First-principles data

Formula; System; Theory; Remark; ⟨ICOHP⟩ of intact Ge–Ge back bonds, before modification, surface Ge sites taking up 2 added O [eV]; Mean ICOHP of the intact Ge–Ge back bonds after modification, for surface Ge bonded to 2 added O [eV]
O adsorbed on clean Ge(100)-p(2×2) with tilted dimers, 9.4 atoms/nm²; 1.28 nm² slab cell; r²SCAN+rVV10; "a rebuilt layer, which a real surface needn't reach; from a provisional projection"; -4.97; -5.00